First-principles data

Crystal	Theory	Specific interface energy γi [J m⁻²]
ZrGa₂/SiGe(001) interface	DFT (r2SCAN)	0.54
Mo3Ga on InAlAs2(001)	DFT (r2SCAN)	1.23
Ni2B on InP(110)	DFT (r2SCAN)	1.08
TiNi/InGaAs₂(110) interface	DFT (r2SCAN)	0.24
TaV₂/ZnTe(001) interface	DFT (r2SCAN)	0.65
ScRe₂/Si(110) interface	DFT (r2SCAN)	0.13
TaRh₃/c-BN(001) interface	DFT (r2SCAN)	4.22
TiC on CdZnTe2(001)	DFT (r2SCAN)	1.23
TiSi/ZnSe(110) interface	DFT (r2SCAN)	0.83
PdGa₅/SiGe(110) interface	DFT (r2SCAN)	0.58
Ni₂Si/Si(001) interface, with Au segregated at the interface	DFT (r2SCAN)	1.23
Ti3Au on InP(001)	DFT (r2SCAN)	-0.73